| formula | symmetry | case | theory | remark | energy of substitution [eV] |
|---|---|---|---|---|---|
| GaPt₆Y | P4/mmm | zinc incorporated on the gallium sublattice, 1 out of 4 | PBEsol | - | 0.45 |
| ZrHf₂Co₆Si₆ | Fmmm | bismuth incorporated on the silicon sublattice (site 2 of 2), 1 out of 18 | r2SCAN | doubtful: two programs disagree under PBEsol | 4.29 |
| chalcopyrite copper aluminium diselenide | - | scandium incorporated on the copper sublattice, 1 out of 8 | r2SCAN | - | 0.45 |
| SnHfS₃Se | Imm2 | phosphorus incorporated on the sulfur sublattice (site 1 of 3), 1 out of 12 | PBEsol | - | 2.33 |
| Cd₂MgO₃ | Cmc2₁ | silver incorporated on the cadmium sublattice, 1 out of 12 | LDA | doubtful: it includes the strain energy of another functional's geometry | 2.94 |
| Zn₃BeTe₄ | P4̄m2 | chlorine incorporated on the tellurium sublattice (next to 2 Be and 2 Zn), 1 out of 16 | PBEsol | - | 0.96 |
| YPd4Al3 | R-3m | Ge substituting for Al (7-fold site), 1 in 12 | HSE06 | - | 0.59 |
| Mg2Cd4Se5Te | P1 | P substituting for Se (site 5 of 5), 1 in 20 | r2SCAN | - | 2.59 |